DFT results

| compound | system | theory | remark | result |
|---|---|---|---|---|
| a-Al₂O₃ (7.2 F/nm²) | F atom (bonded to 3 Al of the surface) of reacted HF (split into F (on Al) and H (on O)), coverage 0.90 per nm² | PBEsol ΔSCF on r2SCAN+rVV10 geometries | not checked against measurements; one small patch, and a learned potential made the glass; the surface is metastable, as it has a lower form; other products may be lower | core-level F 1s binding-energy shift (relative to F bonded to H in gaseous HF) -1.13 eV |
| amorphous InGaZnO₄ quenched at 270 K/ps | O atom (bonded to 1 In and 3 Zn; 3.12 Å from the defect) at an O vacancy holding two H (charge +2; as one H on metal and a hydroxyl; the missing O was bonded to 3 Zn; nearest metals Zn at 1.8 Å, Zn at 2.2 Å, Zn at 2.5 Å, Zn at 3.2 Å and In at 3.7 Å) | r2SCAN | not checked against measurements; a learned potential made the glass; without the cell's charged background, about 0.2 eV higher per unit of positive charge; with the core hole its sign may differ | initial-state O 1s binding-energy shift (relative to its element's mean in the defect-free film) 0.74 eV; initial-state O 1s binding-energy shift (relative to the same atom without the defect) 0.48 eV |
| reaction H2* + O* → OH* + H* on Ru/Si-terminated CsCl-type RuSi(110) | - | RPBE//rev-vdW-DF2 | not checked against measurements | reaction energy (each species adsorbed separately) -0.36 eV |
| densified form of amorphous SiO₂ | one H2 molecule, at one cell's bottleneck, in a ring of 6 Si and 6 O atoms, centred 1.85 Å from the nearest atom of the undisturbed glass, closest contact H to O 2.06 Å | transition-state theory on r2SCAN+rVV10 | not checked against measurements; the glass is a bond-switching model; uncertain by an order of magnitude or more; a real film may be far more permeable | log10 of the permeability in mol/(m s Pa) (that cell's, dilute gas, 25 °C) -33.5; log10 of the permeability in mol/(m s Pa) (that cell's, dilute gas, 200 °C) -26.2; log10 of the permeability in mol/(m s Pa) (that cell's, dilute gas, 400 °C) -22.4; log10 of the permeability in mol/(m s Pa) (that cell's, dilute gas, 900 °C) -18.6 |